{"formula": "Mo4S3SeTe4", "sg": "P3m1", "case": "Br substituting for Te (site 1 of 4), 1 in 12", "xc": "r2SCAN+rVV10", "theoretical gap between filled and empty levels [eV]": 0.000}
{"formula": "rhombohedral InNiO3", "sg": "R3c", "case": "substitutional tin impurity at the nickel site (Sn_Ni), 1 in 8", "xc": "r²SCAN", "theoretical gap between filled and empty levels [eV]": 0.069}
{"formula": "Sc3BSn", "sg": "Pm-3m", "case": "C substituting for B, 25% C", "xc": "r²SCAN", "theoretical gap between filled and empty levels [eV]": 0.000}
{"formula": "monoclinic SnGe5SSe5", "sg": "Pm", "case": "substitutional tellurium impurity at the selenium site (Te_Se) (site 5 of 5), 1 in 10", "xc": "optB88-vdW", "theoretical gap between filled and empty levels [eV]": 0.162}